Computed values

Crystal, Space group, Theory, Computed bandgap [eV]
La7SbO12, #148, HSE06 hybrid DFT, 3.4